Simulation summary

Formula, Symmetry, Functional, Mixing energy relative to LiRhS2 and NaRhS2 in the P-3m1 structure [meV atom⁻¹]
Rh3Li2NaS6, R-3, RPA@r2SCAN, 15.97